| crystal | case | functional | remark | O 1s core ionization energy (relative to the vacuum level of the surface with no adsorbate, calibrated using one experimental peak) [eV] | O 1s chemical shift referenced to the substrate's own O 1s line [eV] | initial-state O 1s chemical shift referenced to the substrate signal [eV] | final-state contribution to the O 1s core-level shift relative to the substrate peak [eV] |
|---|---|---|---|---|---|---|---|
| hydroxylated (0001) surface of α-Al2O3 with a bridging OH density of 15.3 nm⁻² | surface O atom (bonded to 2 Al, and to V of the adsorbate; accepting an H bond from O; 0.1 Å above the adsorbate-free surface's top heavy atom) beside the adsorbed product of the step O-H* + VO(OiPr)3 → O-VO(OiPr)2* + iPrOH, coverage 0.73 per nm² | r2SCAN ΔSCF on r2SCAN+rVV10 geometries | its lab check passed, but had no case like this; the product may have lower forms | 534.81 | 0.57 | 1.25 | -0.68 |